Simulation summary

| Compound | Space group | System | Theory | Remark | Result |
|---|---|---|---|---|---|
| gaseous SiOI2 | - | name: diiodooxosilicon | binary-encounter-Bethe (BEB) theory on G0W0 levels//ωB97X-D3(BJ) | not checked against measurements | electron energy at which the ionization cross section peaks 63 eV |
| gaseous Rh(MeCp)(C2H4)2 | - | name: bis(ethylene)(methylcyclopentadienyl)rhodium | binary-encounter-Bethe (BEB) theory on G0W0 levels//ωB97X-D3(BJ) | not checked against measurements | total electron-impact ionization cross section at 50 eV 33.4 Å²; total electron-impact ionization cross section at 70 eV 34.8 Å²; total electron-impact ionization cross section at 100 eV 33.6 Å²; total electron-impact ionization cross section at 200 eV 26.5 Å²; total electron-impact ionization cross section at 500 eV 15.5 Å²; total electron-impact ionization cross section at 1000 eV 9.37 Å² |
| Mo (bcc) sigma-5 (310)[001] symmetric tilt boundary containing La | - | optimal segregation site, A = 0.78 nm² per solute atom | r²SCAN | - | nearest Mo neighbour distance from the La solute 2.72 Å; Bader charge on the La solute atom 0.70 e; Voronoi volume of the La solute 19.6 Å^3 |
| β-Si3N4 | - | Al on the Si site paired with O on the N site, N site, CN = 3 (Si), d_avg = 1.73 Å, M = 0 μB (q = 0), 1 μB (q = -1) | r²SCAN | one charge is never the lowest (negative U); one vibration describes it poorly; such values missed their lab check | Huang–Rhys factor S for relaxation in charge state 0 from the geometry of charge state -1 48; effective phonon energy at charge 0, 0/-1 configuration coordinate 66 meV; effective phonon energy at charge -1, 0/-1 configuration coordinate 38 meV; emission FWHM at 0 K for hole capture in charge state -1 0.56 eV |
| amorphous-phase In2O3 | - | reaction In-O + HBr → In-Br + H-O of one molecule with one In-O bond, attack on the In of an InO5 unit at one 2.06 Å bond chosen for a low saddle point, leaving O shared by 3 In at 119° and 122° to that bond | r²SCAN+rVV10 | this method missed its lab check on reaction energies; a learned potential made the glass; other bonds change too; the search is unsure in glasses with a metal; the molecule falls apart with no barrier; the attacked bond doesn't fully break; includes a lasting rearrangement of the glass | product-state energy with the free molecule plus empty glass as the zero of energy (negative = more stable) 0.24 eV |
| reaction Ru(EtCp)2* + H* → Ru(EtCp)* + EtCpH* on Al-terminated RuAl(100) precovered with 13.6 H per nm² | - | 1.61 nm² cell, EtCpH: 1-ethylcyclopentadiene | harmonic transition-state theory on optB88-vdW//rev-vdW-DF2 | the same calculation in rev-vdW-DF2 missed its lab check on clean surfaces' barriers; only an estimate, as no saddle converged; may be too fast, as any rise to the separated fragments isn't counted | log10 of the forward rate constant in s⁻¹ at 200 °C, per site at unit coverages -5.2; log10 of the forward rate constant in s⁻¹ at 300 °C, per site at unit coverages -2.2; log10 of the forward rate constant in s⁻¹ at 400 °C, per site at unit coverages -0.1 |
| amorphous In-Ga-Zn oxide (In:Ga:Zn = 3:2:1) | - | O atom (bonded to 3 In and 1 Zn; to 3 In and 2 Zn without the defect; 2.19 Å from the defect) at an O vacancy holding one H (charge +1; as H on metal; the missing O was bonded to 2 In, 1 Ga and 1 Zn; nearest metals Ga at 1.8 Å, Zn at 2.1 Å, In at 2.2 Å, In at 2.5 Å and In at 3.4 Å) | r²SCAN | not checked against measurements; a learned potential made the glass; without the cell's charged background, about 0.2 eV higher per unit of positive charge; with the core hole its sign may differ | initial-state O 1s core-level binding energy shift relative to the O average in the defect-free film 0.11 eV; initial-state ΔBE(O 1s) vs. the same atom without the defect 0.55 eV |
| Si dangling bond back-bonded to three Si atoms, plus added OH, near the Al2O3/Si(001) interface | - | 0.6 Å inside the Si from interface 2, where its bottom (001) surface meets Al2O3 | HISS | one site in one model; the site was built around H, so may be tight; a lower structure may be missing; its depth differs with its charge; not checked against measurements | OH binding energy (positive = bound) vs. the free radical, charge state 0 before and after 4.89 eV; binding energy (positive if bound) relative to a free OH radical, Fermi level at the VBM of Si 4.76 eV; E_bind (gas-phase OH radical reference, >0 = bound), EF at midgap of Si 4.89 eV; passivation energy relative to a free OH radical (positive for binding), EF at the conduction-band edge of Si 4.59 eV |
| reaction Rh(EtCp)(cod)* → Rh(cyclo[C(CHCH3)CHCHCHCH])(cod)* + H* on Rh(100) | - | cod: 1,5-cyclooctadiene | RPBE//rev-vdW-DF2 | an adsorbed state has a lower form, perhaps behind a barrier; the reactant is unbound in this method, so this means little | barrier height from the adsorbed reactant to the transition state 0.35 eV |
| T-phase (P42/nmc) ZrO2 (101) film with 6 layers of metal ions and vacuum on both sides | - | indexed on a 3.6 × 3.6 × 5.2 Å cell, with 2 H2O taken up on each face, doped with 1 Sr for Zr and 1 O vacancy per 45 Å² cell, dopants in the second cation layer | r²SCAN+rVV10 | not checked against measurements; includes a lasting rearrangement of the host | layer-resolved mean bond-vector change on doping, cation layer 1 from the dopant side 0.72 Å; layer-resolved mean bond-vector change on doping, cation layer 2 from the dopant side 0.55 Å; layer-resolved mean bond-vector change on doping, cation layer 3 from the dopant side 0.24 Å; layer-resolved mean bond-vector change on doping, cation layer 4 from the dopant side 0.07 Å; layer-resolved mean bond-vector change on doping, cation layer 5 from the dopant side 0.02 Å; layer-resolved mean bond-vector change on doping, cation layer 6 from the dopant side 0.03 Å |
| splitting of surface-bound ScBr3 into surface-bound ScBr2 and Br on the Al/Sc-terminated (111) face of Al3Sc already carrying 8.6 CH3 adsorbates per square nanometer | - | surface cell area 1.16 nm² | harmonic transition-state theory on optB88-vdW//rev-vdW-DF2 | the same calculation in rev-vdW-DF2 missed its lab check on clean surfaces' barriers; the layer rearranges into a higher form than its reference, and a lower one may exist; the barrier may be too high, as the path starts above the reactants' lowest state; the saddle has no imaginary mode on a rigid slab; may be too fast, as any rise to the separated fragments isn't counted | log10(kf/s⁻¹) at 200 °C -9.3; log10(kf/s⁻¹) at 300 °C -5.7; log10(kf/s⁻¹) at 400 °C -3.1 |
| unmodified RuO2 (110) surface | - | ordered monolayer of the amine C4H11N (R-NH2 → RNH2*, R = butyl) | optB88-vdW on rev-vdW-DF2 geometries | not checked against measurements; r2SCAN+rVV10's magnetism here may be an artefact; a small difference, which magnifies errors; at one density or more, without spin, though the layer may be magnetic | reaction energy per additional molecule as coverage goes from 2.55 to 3.40 nm⁻² (negative if favourable) -1.6 eV; reaction energy per additional molecule as coverage goes from 3.40 to 5.10 nm⁻² (negative if favourable) -0.9 eV |
| ZrCl4 on clean TaC(100) | - | associative (non-dissociative) adsorption at 0.78 nm⁻² | rev-vdW-DF2 | the same calculation in r2SCAN+rVV10 missed its lab check | adsorption energy, negative when adsorption is favourable -3.84 eV |
| bare (111)-oriented copper surface | - | Si atom (bonded to 3 O and C) of intact adsorbed SiMe(OMe)3, coverage 1.14 × 10¹⁴ cm⁻² | RPBE ΔSCF on r²SCAN+rVV10 geometries | its lab check passed, but had no case like this; the hole is probably overscreened in this small cell | Si 2p3/2 BE (vs. EF, one-point calibration to experiment) 102.64 eV |
| 4H-SiC | P6_3mc | O on the C site paired with Ti on the Si site, 4H polytype, charge -1, spin 1/2, on the hexagonal site of C and the quasi-cubic site of Si, about Cs symmetry, nucleus: Ti with 1 O at 2.04 Å, 3 C at 2.07 to 2.30 Å and 1 Si at 2.61 Å, part of the defect and with the most spin | r²SCAN on HSE06 geometries | - | net spin within the atom's Voronoi cell 0.777 electrons |
| bare wurtzite ZnO(10-10) | - | ordered monolayer of the carboxylic acid C7H5F9O2 (R-COOH → RCOO* + H*, R = 1H,1H,2H,2H-perfluorohexyl, H* on a surface anion) | r²SCAN+rVV10 on rev-vdW-DF2 geometries | not checked against measurements; a small difference, which magnifies errors | reaction energy per additional molecule as coverage goes from 1.99 to 2.39 nm⁻² (negative if favourable) -2.2 eV; reaction energy per additional molecule as coverage goes from 2.39 to 2.98 nm⁻² (negative if favourable) -3.3 eV |